First-principles data

the solution-phase reaction H3PO4 + SiH2(SiH3)2 → P(O)(OH)2(OSiH(SiH3)2) + H2 (solvent: water) (undissociated molecules at 1 mol/L in pure water, no explicit solvent) was studied in r²SCAN-D4/SMD//B3LYP-D4 (remark: checked against only a few measurements), where its Gibbs free energy of reaction at 25 °C equals -40.1 kJ/mol.